DFT results

We ran GGA-PBEsol on Mo3Fe3AlGe (molybdenum iron aluminum germanide) (space group Pm) and found that its density of states within about 0.2 eV of the Fermi energy is 0.828 states/eV per atom, its degree of spin polarisation around E_F is -4.17 % and its highest spin magnetic moment among all atomic sites is 2.157 Bohr magnetons.
We ran DFT-LDA on ScNi5 intermetallic (space group P6/mmm) and found that its density of states within about 0.2 eV of the Fermi energy is 1.308 states/eV per atom and its highest spin magnetic moment among all atomic sites is 0.001 Bohr magnetons.
We ran GGA-PBEsol on Ni3Sn4 intermetallic (space group C2/m) (biaxial ε_∥ = +0.5%, (001) plane) and found that its density of states within about 0.2 eV of the Fermi energy is 0.414 states/eV per atom, its energy relative to the unstrained structure is 0.490 meV/atom and its mean in-plane stress σ_∥ (positive = tensile) is 0.924 GPa.
When a sheet of NbTe2 is calculated with GGA-PBE, the density of states within about 0.2 eV of the Fermi energy is 1.057 states/eV per atom.
When LiAgNiTe2 (space group C2/m) is calculated with PBE+D2, the density of states within about 0.2 eV of the Fermi energy is 0.574 states/eV per atom.
We ran GGA-PBEsol on Ni2GaBi intermetallic (space group Pmc21) and found that its density of states within about 0.2 eV of the Fermi energy is 0.344 states/eV per atom.
We ran GGA-PBEsol on Sr2CoVO6 (strontium cobalt vanadium oxide) (space group P4/mmm) (pressure: 4 GPa) and found that its density of states within about 0.2 eV of the Fermi energy is 0.406 states/eV per atom and its degree of spin polarisation around E_F is -58.60 %.
We ran GGA-PBEsol on WMoSi4 (tungsten molybdenum silicide) (space group C2/m) (biaxial ε_∥ = +1%, (001) plane) and found that its density of states within about 0.2 eV of the Fermi energy is 0.091 states/eV per atom, its energy relative to the unstrained structure is 4.123 meV/atom and its mean in-plane stress σ_∥ (positive = tensile) is 5.145 GPa.
When Sn3Si (tin silicide) (space group P3m1) (-2.25% [0001] uniaxial strain, lateral dimensions fixed) is calculated with GGA-PBE, the density of states within about 0.2 eV of the Fermi energy is 0.083 states/eV per atom, the energy relative to the unstrained structure is 5.105 meV/atom and the stress along the uniaxial loading direction (positive for tension) is -2.302 GPa.
When ReSSe (space group P-6m2) (at the lattice parameters of WSSe) is calculated with PBE+D3(BJ), the density of states within about 0.2 eV of the Fermi energy is 0.852 states/eV per atom, the degree of spin polarisation around E_F is 12.60 % and the highest spin magnetic moment among all atomic sites is 0.322 Bohr magnetons.
We ran GGA-PBEsol on A15 Nb3Ga (space group Pm-3n) and found that its density of states within about 0.2 eV of the Fermi energy is 1.437 states/eV per atom.
When SnZnSeTe (space group R3m) is calculated with GGA-PBEsol, the density of states within about 0.2 eV of the Fermi energy is 0.255 states/eV per atom and the average Fermi velocity is 6.568 10⁵ m/s.
When TiWSi4 (space group Amm2) is calculated with r2SCAN meta-GGA, the density of states within about 0.2 eV of the Fermi energy is 0.531 states/eV per atom.
We ran GGA-PBE on Pt2Si3 (platinum silicide) (space group P63/mmc) (biaxial ε_∥ = +2.4%, (0001) plane) and found that its density of states within about 0.2 eV of the Fermi energy is 0.323 states/eV per atom, its energy relative to the unstrained structure is 17.57 meV/atom and its mean in-plane stress σ_∥ (positive = tensile) is 6.926 GPa.
When Nb2V2CN3 (space group Imm2) (+3% uniaxial strain along [001], other dimensions held) is calculated with LDA+SOC, the density of states within about 0.2 eV of the Fermi energy is 0.524 states/eV per atom.
We ran DFT-LDA on RuPdNi2Ge4 (ruthenium palladium nickel germanide) (space group Pm) (biaxial ε_∥ = +0.5%, (001) plane) and found that its density of states within about 0.2 eV of the Fermi energy is 0.372 states/eV per atom.
When SnMoS4 (tin molybdenum sulfide) (space group P2/m) is calculated with SCAN, the density of states within about 0.2 eV of the Fermi energy is 0.380 states/eV per atom.
When Ti4Si3Ge (space group Cmmm) is calculated with DFT-LDA, the density of states within about 0.2 eV of the Fermi energy is 0.569 states/eV per atom.
We ran GGA-PBE on HfZrN2 (hafnium zirconium nitride) (space group P4/mmm) and found that its density of states within about 0.2 eV of the Fermi energy is 0.311 states/eV per atom.
We ran DFT-LDA on Zr3CN (space group R3c) (biaxial ε_∥ = -1%, (10-10) plane) and found that its density of states within about 0.2 eV of the Fermi energy is 0.737 states/eV per atom, its energy relative to the unstrained structure is 3.338 meV/atom and its mean in-plane stress σ_∥ (positive = tensile) is -3.858 GPa.
We ran GGA-PBEsol on TaVS5 (tantalum vanadium sulfide) (space group I4mm) (pressure: 4 GPa) and found that its density of states within about 0.2 eV of the Fermi energy is 0.530 states/eV per atom.
When hexagonal MnNiGe (space group P63/mmc) is calculated with r2SCAN meta-GGA, the density of states within about 0.2 eV of the Fermi energy is 0.561 states/eV per atom, the degree of spin polarisation around E_F is -45.15 % and the highest spin magnetic moment among all atomic sites is 3.607 Bohr magnetons.
We ran RPBE on BiCo6InN2 (space group P4/mmm) and found that its density of states within about 0.2 eV of the Fermi energy is 0.718 states/eV per atom, its degree of spin polarisation around E_F is -60.81 % and its highest spin magnetic moment among all atomic sites is 1.035 Bohr magnetons.
When RuCoSi4 (space group P4/mmm) is calculated with GGA-PBEsol, the density of states within about 0.2 eV of the Fermi energy is 0.410 states/eV per atom.
When Cd4Sn3Pb intermetallic (space group I-42m) is calculated with GGA-PBEsol, the density of states within about 0.2 eV of the Fermi energy is 0.563 states/eV per atom.
We ran GGA-PBEsol on RuNi (space group P-3m1) and found that its density of states within about 0.2 eV of the Fermi energy is 1.430 states/eV per atom, its average Fermi velocity is 2.781 10⁵ m/s, its orientationally averaged unscreened plasma frequency is 6.018 eV, its basal-plane Drude plasma energy ħω_p is 6.008 eV, its c-axis unscreened plasma energy is 6.037 eV and its ρ_0λ averaged over transport directions is 5.459 10⁻¹⁶ Ω m².
When FePtPdNi (space group R3m) (+1% biaxial strain in the (10-10) plane) is calculated with GGA-PBEsol, the density of states within about 0.2 eV of the Fermi energy is 1.007 states/eV per atom, the average Fermi velocity is 3.462 10⁵ m/s, the degree of spin polarisation around E_F is -48.69 %, the highest spin magnetic moment among all atomic sites is 2.845 Bohr magnetons, the energy relative to the unstrained structure is 2.949 meV/atom and the mean in-plane stress σ_∥ (positive = tensile) is 3.630 GPa.
We ran LDA (VWN) on B2 TiCo (space group Pm-3m) (remark: doubtful) and found that its density of states within about 0.2 eV of the Fermi energy is 1.389 states/eV per atom and its average Fermi velocity is 3.184 10⁵ m/s.
When Ni4GeSi3 (space group Pm) is calculated with PW91, the density of states within about 0.2 eV of the Fermi energy is 0.310 states/eV per atom.
We ran GGA-PBE on TaOsAgZn intermetallic (space group P4mm) (pressure: 8 GPa) and found that its density of states within about 0.2 eV of the Fermi energy is 0.492 states/eV per atom and its average Fermi velocity is 4.099 10⁵ m/s.
We ran GGA-PBEsol on Ba2FeWO6 double perovskite (space group Fm-3m) and found that its density of states within about 0.2 eV of the Fermi energy is 0.214 states/eV per atom and its degree of spin polarisation around E_F is -100 %.
When VSiC2 (space group P3m1) is calculated with GGA-PBE, the density of states within about 0.2 eV of the Fermi energy is 0.560 states/eV per atom, the average Fermi velocity is 2.326 10⁵ m/s, the degree of spin polarisation around E_F is -10.21 % and the highest spin magnetic moment among all atomic sites is 0.366 Bohr magnetons.